formula & space group & theory & result \\
\hline
La$_{6}$YIn$_{2}$ & No. 12 & r²SCAN & mean Bader basin volume (La) 31.6 Å³; mean Bader basin volume (Y) 25.3 Å³; mean Bader basin volume (In) 41.2 Å³ \\
Sc8Hf2Zr & C2/m & r²SCAN & volume 24.2 Å³ per atom \\
stannite-type copper cobalt germanium sulfide & - & r²SCAN & bulk over shear modulus 2.22; longitudinal sound speed 5.50 km/s; transverse sound speed 2.92 km/s; mean sound speed 3.26 km/s; Debye temperature 369 K; minimum lattice thermal conductivity 0.91 W/(m K) \\
BaAg$_{2}$GaAl & No. 44 & r²SCAN & electrons per atom (filled shells, Ba 5p) 6.0; band centre from the Fermi level (filled shells, Ba 5p) -13.64 eV; electrons per atom (filled shells, Ag 4d) 9.8; band centre from the Fermi level (filled shells, Ag 4d) -5.02 eV; electrons per atom (filled shells, Ga 4s) 1.3; band centre from the Fermi level (filled shells, Ga 4s) -6.32 eV \\